First-principles data

When LiCuAlGaSe4 (I-4, #82) is calculated with PBEsol+D3, the longitudinal speed of sound in a polycrystal is 4.348 km/s, the transverse speed of sound in a polycrystal is 2.162 km/s and the elastic Debye temperature is 259.2 K. We ran MS-B86bl on gold at the germanium position in γ-magnesium orthogermanate (substituted fraction x = 1/8) and found that its net spin moment of the cell is 3 μB and its largest spin moment on one atom is 1.046 μB. When a neutral silicon-site vacancy (site 6 of 10) in SnSi5 (P1, #1) (36-atom supercell, Sn-rich conditions) is calculated with PET-MAD-S 1.6 (machine-learned potential), the defect formation energy is 2.1 eV. We ran LDA on a neutral cobalt antisite on the silicon site (site 2 of 3) in Ca2CoPt3Si4 (P-4m2, #115) (30-atom simulation cell) (remark: doubtful) and found that its net spin moment of the cell is 2.816 μB. When MnFe3 (P4/mmm, #123) is calculated with WC, the net moment is 1.8 μB per atom. We ran PBEsol+D3(BJ) on the (11-20) surface of RbNaHgF6 (P312) (8.8 Å film) and found that its electron affinity is 7.5 eV. We ran PBEsol on iron at the titanium position in titanium(IV) sulfide (TiS2) (I41/amd, #141) (substituted fraction x = 1/8) and found that its lattice constant a is 6.761 Å, its lattice constant c is 9.472 Å, its mean distance from the doped site to its 6 nearest neighbours is 2.300 Å and its change in volume per atom is -2.436 %. We ran HSE06 on a neutral Ar interstitial in Cs3K2AuAs2 (R-3m) (32-atom cell) and found that its largest shift of a host atom is 1.042 Å. We ran r2SCAN+D3(BJ) on W substituting for Nb (site 2 of 2) in NbS3-I (P-1) (1 in 8) and found that its lattice constant a is 4.948 Å, its lattice constant b is 6.724 Å, its lattice constant c is 9.083 Å, its mean distance from the doped site to its 8 nearest neighbours is 2.516 Å and its change in volume per atom is -1.526 %. When arsenic at the oxygen position (site 1 of 5) in CaGe2O5 (P-1, #2) (substituted fraction x = 1/20) is calculated with HSE06, the calculated widest gap near the Fermi level is 1.759 eV, the calculated gap between filled and empty levels is 1.759 eV, the net spin moment of the cell is 1 μB and the largest spin moment on one atom is 0.367 μB. We ran PBEsol on ordered Ga0.4Al0.6P0.2As0.8 (R3m, #160) and found that its energy of formation is -0.4 eV per atom. We ran PBEsol on LiNbRhIn (F-43m, #216) (remark: doubtful) and found that its hole mass (harmonic mean over directions) is 0.283 m_e.